Simulation summary

crystal, method, remark, result
gas-phase ligand exchange Mo(CH2CHCH2)Cp(CO)2 + Al(CH3)3 → Mo(CH2CHCH2)(CH3)(CO)2 + Al(CH3)2Cp, ωB97M-V//ωB97X-D3(BJ), not checked against measurements, relative enthalpy ΔH of the singlet TS in step 1 of 2 at 298 K (separated reactants as zero) 147.4 kJ/mol
gas-phase oxygen transfer Ru(C2H5)Cp(CO) + N2O → RuO(C2H5)Cp(CO) + N2, r2SCAN-D4//ωB97X-D3(BJ), the same calculation in ωB97M-V missed its lab check on activation energies; one step's saddle wasn't found in DFT, relative enthalpy of the triplet transition state for step 1 of 2 at 298 K (separated reactants = 0) 132.3 kJ/mol
ligand redistribution WF6(g) + Al(CH3)2Cl(g) → WClF5(g) + Al(CH3)2F(g), ωB97M-V//ωB97X-D3(BJ) (ωB97X-V for some structures), not checked against measurements, relative enthalpy ΔH of the singlet TS in step 2 of 2 at 298 K (separated reactants as zero) 28.0 kJ/mol
ligand redistribution WOF4(g) + Al(CH3)3(g) → WO(CH3)F3(g) + Al(CH3)2F(g), r2SCAN-D4//ωB97X-D3(BJ), not checked against measurements, relative enthalpy ΔH of the singlet TS in step 2 of 2 at 298 K (separated reactants as zero) -41.3 kJ/mol